DFT results

r²SCAN gives polar orthorhombic (Pca21) Hf0.5Zr0.5O2 with Sr on 6.25% of the cation sites and compensating vacancies on 3.12% of the O sites (clamped to the polar phase's (001) plane at 0% biaxial strain, in its own lowest orientation, one quasi-random Hf15Zr15Sr2O62 cell) (remark: not checked against measurements) a total energy difference with respect to the Pca2_1 ferroelectric film of 0.0 meV per formula unit.
r2SCAN+rVV10 predicts that the etch step (*N)HfF3 + HCl(g) → *NH + HfClF3(g) (HCl breaking the last Hf-N back bond; once the site has reacted with 2 HF; Hf in place of the reacting Si atom; the site also has a dative bond to *NH2) on β-Si3N4(0001) with 6.0 × 10^14 cm⁻² NH2 and 6.0 × 10^14 cm⁻² NH (lateral cell area of 1.50 nm²) has a ZPE correction to the activation energy from the adsorbed state of -0.16 eV, a ΔZPE of the transition state relative to the separated reactants of 0.03 eV and a ΔZPE of reaction (separated reactants → separated products) of 0.10 eV.